DFT results

## InGaAl2N4 in P3m1
GW (G₀W₀@PBE) results
theoretical smallest direct gap: 2.129 eV

## MoPb2 in P6422, -0.75% uniaxial strain along [1-100]
MACE-MPA-0 (machine-learned potential) results
volume: 22.5 Å³/atom

## ordered CuS₀.₅Se₀.₅ in P-6m2, at 3 GPa
DFT-PBE results
volume: 18.4 Å³/atom

## Sc₂InN₃ in P4/mmm, under uniaxial strain of +3% in the [001] direction
MACE-MPA-0 (machine-learned potential) results
lowest optical phonon at the zone centre (negative if imaginary): 85.39 cm⁻¹

## tetragonal molybdenum digermanide, +3.6% shear, axes [100] and [001]
DFT-r2SCAN results
density of states within about 0.2 eV of the Fermi level: 0.167 states/eV per atom
mean Fermi velocity: 4.234 10⁵ m/s
energy relative to the unstrained cell: 9.809 meV/atom
shear stress: 5.762 GPa

## WFe₂B₃ in Cmcm
DFT (LDA) results
density of states within about 0.4 eV of the Fermi level: 0.758 states/eV per atom

## Si5C4Sn in R3m, at 10 GPa
DFT-PBEsol results
density of states within about 0.2 eV of the Fermi level: 0.264 states/eV per atom

## ordered MoSe₀.₅Te₁.₅ in P3m1, +2% uniaxial deformation along [0001], cell otherwise fixed
GW (G₀W₀@PBE) results
theoretical band gap: 1.01 eV